{"compound": "SiO2 (amorphous, dried, strained exposed Si, 1.4 free OH/nm²)", "system": "reaction [C6H6N]* + Ru(tmm)(CO)3 → [C6H6N]Ru(tmm)(CO)2* + CO (Ru(tmm)(CO)3 = tricarbonyl(trimethylenemethane)ruthenium) at a full inhibitor layer of aniline (bound by aniline → C6H6N* + H*; 1.4 per nm²), A = 1.45 nm² per cell", "method": "r²SCAN+rVV10", "remark": "not checked against measurements; an unconfirmed saddle; one patch of a glass that a learned potential made; the slab has a lower form", "TS energy relative to separated reactants [eV]": 1.21, "surface reaction barrier starting from the adsorbed state [eV]": 1.89}
{"compound": "gas-phase reaction WCl5 + Si(NH2)3 → WCl4 + SiCl(NH2)3", "system": "second reactant: a molecular model of a K centre, which is a threefold Si with an unpaired electron; surface modeled: silicon nitride", "method": "ωB97M-V//ωB97X-D3(BJ)", "remark": "not checked against measurements; the pair has a much lower bound form, so the molecule may stay on the site instead; strong spin-orbit coupling is left out", "reaction enthalpy ΔHr (298 K) [kJ mol⁻¹]": -263.3, "Gibbs free energy of reaction at 100 °C and 1 bar [kJ mol⁻¹]": -261.5, "Gibbs free energy of reaction at 200 °C and 1 bar [kJ mol⁻¹]": -260.7, "Gibbs free energy of reaction at 300 °C and 1 bar [kJ mol⁻¹]": -259.8, "Gibbs free energy of reaction at 400 °C and 1 bar [kJ mol⁻¹]": -258.8}
{"compound": "Si(100) slab with Br surface coverage of 3.4 atoms per square nanometre, built from the bare p(2×2) surface with buckled dimers", "system": "removal of one surface atom as SiBr(g), surface area of 1.18 nm² per cell", "method": "RPBE//r²SCAN+rVV10", "remark": "not checked against measurements; an upper bound", "minimum removal energy over the sites sampled, any ligands coming from the surface [eV]": 5.09}
{"compound": "Sc-doped tetragonal (P42/nmc) ZrO2 with Sc on 12.5% of cation sites and compensating vacancies on 3.12% of O sites", "system": "relaxed lattice parameters and positions (zero stress), one Zr28Sc4O62 SQS, no configurational averaging", "method": "HSE06 on r²SCAN+rVV10 geometries", "remark": "the same calculation in r2SCAN+rVV10 missed its lab check; the polar phase is strongly distorted", "total energy relative to the ferroelectric orthorhombic phase (Pca21) [meV per formula unit]": -5.2}
{"compound": "monoclinic HfO2", "space_group": "P21/c", "system": "interstitial Li, charge +1, no free-carrier scattering, 1e20 defects/cm³, averaged over directions", "method": "r²SCAN + T-matrix and Boltzmann transport", "remark": "this method missed its lab check on dopants that give free carriers; the defect's scattering is probably a little low; the host's anharmonic force constants fit less well than usual", "lattice thermal conductivity (T = 300 K, boundary mean free path Λb = 20 nm) [W/(m·K)]": 5.00, "lattice thermal conductivity (T = 300 K, boundary mean free path Λb = 100 nm) [W/(m·K)]": 7.68, "lattice thermal conductivity (T = 300 K, boundary mean free path Λb = 1000 nm) [W/(m·K)]": 10.7}
{"compound": "Te(tBu)2 adsorbed on bare Cu(111)", "system": "coverage 0.67 × 10¹⁴ cm⁻², molecular state", "method": "r²SCAN+rVV10", "shortest interfacial Te-Cu bond, adsorbate Te to substrate Cu [Å]": 2.61, "largest Te-C bond length change upon adsorption [Å]": 0.093, "largest-magnitude change in C-C bond length on adsorption (signed) [Å]": -0.015}
{"compound": "otherwise bare Si(001)-2×1 surface with rebonded SB-type steps", "system": "reaction Cl* + H* → HCl(g) (recombinative desorption) at two neighbouring rebonded atoms at a step's foot (Ge-Cl and Ge-H), A = 4.73 nm² per surface cell", "method": "rev-vdW-DF2//r²SCAN+rVV10", "remark": "r2SCAN+rVV10 missed its lab check on barriers; a structure isn't fully relaxed; no saddle was found; the steps were kept buckled, though a level form with spins is lower in some methods", "reaction barrier [eV]": 1.79}
{"compound": "gaseous WCl5(SMe)", "system": "name: pentachloro(methanethiolato)tungsten", "method": "binary-encounter-Bethe (BEB) theory on Hartree-Fock orbitals with an ωB97M-V threshold", "remark": "not checked against measurements; Hartree-Fock's electronic state may differ from DFT's", "total cross section for ionization by electron impact at 70 eV [Å²]": 24.8, "total cross section for ionization by electron impact at 100 eV [Å²]": 24.0, "total cross section for ionization by electron impact at 200 eV [Å²]": 18.7, "total cross section for ionization by electron impact at 500 eV [Å²]": 10.8, "total cross section for ionization by electron impact at 1000 eV [Å²]": 6.52}